DFT results

formula & symmetry & case & method & surface energy γ [J m⁻²] \\
\hline
trigonal CrFe₃Sb₄(101̄0) slab & P3̄m1 & 3.4 Å slab & PBEsol & 1.2 \\
orthorhombic Pt₃Ni₂Al(010) slab & Cmmm & 17.4 Å slab & EAM (force field) & 2.0 \\